Compound, Space group, System, Method, Remark, Result
reaction Ru(chd)* → Ru(cyclo[CH2CHCHCHCHCH])* + H* on Al/Ru-terminated RuAl(110), -, "chd: 1,3-cyclohexadiene", harmonic transition-state theory on rev-vdW-DF2, "this method missed its lab check on barriers; an adsorbate's ring lies on the surface, and has nearly left its metal; the barrier may be too low, as DFT didn't follow the whole path", "300 °C reverse rate constant per site at unit coverages, log10(k/s⁻¹) 4.7"
4H-silicon carbide, P63mc, "aluminum-germanium pair (Al_Si–Ge_Si), 4H polytype, charge 0, spin 1/2, on the hexagonal site of Si and the hexagonal site of Si, about C1 symmetry, nucleus: Ge with 4 C at 1.95 to 1.98 Å, part of the defect, 4.84 Å from the atom with the most spin", DD-PBE0 on HSE06 geometries, probably depends on the cell's size; the isotropic part lacks core polarization, ⁷³Ge Fermi contact hyperfine interaction 9.00 MHz; ⁷³Ge anisotropic hf coupling A_aniso (A∥ = A_iso + 2A_aniso) -1.57 MHz
(101) face of α-cristobalite SiO2 bearing 2.4 –OSi(CH3)3 and 2.4 –OH groups per square nanometer, -, "band of the antisymmetric C-H stretch of CH3 bonded to Si (4 modes per cell) at the reacting site before the step O-H* + SiMe3(NMe2) → O-SiMe3* + HNMe2, 1.6 nm² surface cell", rev-vdW-DF2, such values missed their lab check in r2SCAN+rVV10; one of several forms of this termination, intensity-weighted mean harmonic frequency 3016 cm-1
"Mg-substituted ZnS in the zinc blende structure, with a Mg cation site fraction of 41.7%", -, "zero pressure, one Zn28Mg20S48 SQS", r2SCAN+rVV10, -, mean Bader charge on Zn atoms 0.97 e; mean Bader charge on Mg atoms 1.67 e; mean Bader charge on S atoms -1.26 e